First-principles data

Calculations on CuFeSe₂ (space group P4̄2m, No. 111) with r²SCAN+rVV10 yield a calculated largest energy gap near the Fermi level of 0.452 eV and a calculated HOMO-LUMO gap of 0.452 eV.